Simulation summary

hybrid DFT (HSE06) predicts that Ba₂SrLaO₄ [C2/m] has a computed energy band gap of 0.00 eV.
optPBE-vdW gives Mg₃HfTi₂N₆ [C2/m] a computed energy band gap of 0.60 eV.
MGGAC predicts that V₂CN [P6̄m2] has a computed energy band gap of 0.00 eV.
HISS predicts that NbV₂Mo₃ [C2/m] has a computed energy band gap of 0.00 eV.
DFT (r2SCAN) gives BaSrSc₂Se₆ [Cm] a computed energy band gap of 1.93 eV.
hybrid DFT (HSE06) gives InAl₂P₂As [I4̄m2] (ε = -3.6% along [110], all other strain components zero) a computed energy band gap of 1.88 eV.
hybrid DFT (HSE06) gives GaAl₄BAs₆ [Cm] a computed energy band gap of 1.36 eV.
hybrid DFT (HSE06) predicts that WAl [I4₁/amd] has a computed energy band gap of 0.00 eV.